Formula  Space group  Case  Functional  Remark  Result  observed
Al1 Li4 O6 Ta1  #38  (0 1 0) surface, thickness t = 5.2 Å  PBE0@PBE  -  ionisation energy 6.82 eV  -
Al2 Cd1  #139  -  PW91  -  D(E) averaged from about 0.2 eV below to about 0.2 eV above E<sub>F</sub> 0.376 states/eV per atom; average Fermi velocity 13.46 10⁵ m/s  -
Rb4AgFeF8  C2/m  neutral Rb vacancy (site 1 of 2), 28-atom cell  r2SCANh  not the ground state; doubtful: the moment doesn't fit the electron count, so bands are partly filled on this k-mesh  calculated largest energy gap near the Fermi level 0.746 eV; calculated electronic gap between occupied and empty levels 0.000 eV; net magnetic moment of the simulation cell (spin only) 10 μ_B; largest local spin magnetic moment μ<sub>spin</sub> 4.035 μ_B  -
PtNi3Ge2Si2  Pm  Cu substituting for Ni (site 6 of 6), 16.7% Cu  PBE  -  D(E) averaged from about 0.4 eV below to about 0.4 eV above E<sub>F</sub> 0.350 states/eV per atom  -
Mg4 O7 Zn3  #12  -  MACE-MPA-0 (machine-learned potential)  -  lowest q = 0 optical phonon frequency ν<sub>opt</sub> (minus sign if imaginary) 128.1 cm-1  -
ordered AgAl<sub>0.5</sub>Ga<sub>0.5</sub>Te<sub>2</sub>  #82  -  PET-OMAD-S+D3(BJ) (machine-learned potential)  -  formation energy per atom -0.15 eV/atom  -
ordered In<sub>0.5</sub>Al<sub>0.5</sub>Se  -  nanosheet  PBE+rVV10L  doubtful  electron effective mass 0.22 m_e  -
rock-salt PbSe  Fm-3m  (001) surface, 12.4 Å film  PBE  -  ionisation energy 4.57 eV  -
fcc aluminum  -  (0 0 1) surface, thickness t = 12.1 Å  r2SCAN  -  surface energy σ 1.10 J/m^2  Al (Fm-3m): mean surface energy = 1.14 J/m² (at 23-32% of melting temperature, possibly oxidized surface, void annealing)
Al2 As1 N1  #115  -  PBE  -  average volume per atom 16.2 Å3/atom  -
Mn2 Te3 Zn1  #164  Zn<sub>Te</sub><sup>0</sup> (next to 6 Mn), 24-atom supercell, referenced to the pure elements  PBEsol  -  formation energy E<sub>f</sub> 1.54 eV  -
nickel orthotellurate (Ni<sub>3</sub>TeO<sub>6</sub>)  #146  V<sub>Ni</sub><sup>0</sup> (site 2 of 3), 40-atom supercell, referenced to the pure elements  PBEsol  -  formation energy E<sub>f</sub> 1.38 eV  -
Al3 N2 P1  #36  (1 1 0) surface, thickness t = 15.1 Å  PBE+D3(BJ)  -  calculated band gap E<sub>g</sub> 2.37 eV  -
Hf1 N1 Zr1  #65  (1 0 0) surface, thickness t = 7.5 Å  AM05  -  work function 2.96 eV  -
Ni1 Pd2 Pt1 Si4  #6  Au<sub>Pd</sub> (next to 2 Pd, 2 Pt and 6 Si), dopant: Au, 25%  r2SCAN+rVV10  -  D(E) averaged from about 0.4 eV below to about 0.4 eV above E<sub>F</sub> 0.280 states/eV per atom  -
ordered Hf<sub>0.5</sub>Ti<sub>0.5</sub>Si  #166  -  PBEsol  -  a 3.786 Å; lattice constant c 16.58 Å  -
arsenopyrite-type RuSbS  -  (0 0 1) surface, thickness t = 8.6 Å  MACE-MPA-0 (machine-learned potential)  -  surface energy σ 0.96 J/m^2  -
tetragonal tungsten disilicide  -  (0 0 1) surface, thickness t = 11.7 Å  PBEsol  -  surface energy σ 2.82 J/m^2  -
K2PtC2  P-3m1  Cu substituting for Pt, 1 in 6  PBEsol  doubtful  energy of substitution 1.39 eV  -
HfSiSe  P4/nmm  neutral Se vacancy, under -1% of biaxial strain in the (001) plane, 24-atom cell, from the pure elements  rSCAN  doubtful: it includes the strain energy of another functional's geometry  formation energy E<sub>f</sub> 3.45 eV  -
HfZrSn2N4Cl4  -  sheet  HSE06  doubtful: it includes the strain energy of another functional's geometry  alloy formation energy referenced to the corresponding ZrSnN<sub>2</sub>Cl<sub>2</sub> and HfSnN<sub>2</sub>Cl<sub>2</sub> sheets 0.184 meV/atom  -
boron nitride (BN)  #187  nanosheet, 2 layers thick  rev-vdW-DF2  doubtful  ionisation energy 6.04 eV  -
tetragonal silver thiogallate  -  (1 1 0) surface, thickness t = 4.1 Å  PBE  -  electron affinity χ 3.90 eV  -
ordered ScInAl<sub>1.5</sub>Ga<sub>0.5</sub>O<sub>6</sub>  #146  -  PBE  -  average volume per atom 10.5 Å3/atom  -
Nb1 Te4 W1  #8  nanosheet, 4 layers thick  r2SCAN  -  work function 5.04 eV  -
Au1 Cu1 Ge2  #164  (10-10) surface, thickness t = 10.3 Å  PBE  -  average nearest-neighbor distance ⟨d<sub>NN</sub>⟩ 2.533 Å; film thickness measured between the outermost atomic centers 8.688 Å; minimum atomic pair distance r<sub>min</sub> 2.463 Å  -
Bi1 Fe2 O6 Ti1  #146  -  PBEsol  not the ground state  largest local spin magnetic moment μ<sub>spin</sub> 3.498 μ_B  -
Pd1 Pt1 Te4  #14  (0 0 1) surface, thickness t = 6.6 Å  r2SCAN  -  electron affinity χ 4.66 eV  -
ordered YTa<sub>0.5</sub>Nb<sub>0.5</sub>O<sub>4</sub>  #5  V<sub>O</sub><sup>0</sup> (site 2 of 4), 24-atom supercell  PBEsol  -  average outward movement of the atoms coordinating the defect site 0.013 Å; largest displacement of a host atom 0.091 Å  -
B1 In1 P2  #160  (11-20) surface, thickness t = 3.6 Å  PBEsol  -  calculated minimum direct band gap 1.199 eV  -
ordered Cd<sub>0.5</sub>Hg<sub>0.5</sub>S  #160  Se<sub>S</sub> (next to 3 Cd and 1 Hg), on 1 of 14 sublattice sites  r2SCAN  -  calculated largest energy gap near the Fermi level 0.462 eV; calculated electronic gap between occupied and empty levels 0.462 eV  -
Ba2MnO3  C2/c  Ga substituting for Mn, 1 in 4  HSE06  not the ground state  calculated electronic gap between occupied and empty levels 0.772 eV; net magnetic moment of the simulation cell (spin only) 14 μ_B; largest local spin magnetic moment μ<sub>spin</sub> 3.888 μ_B  -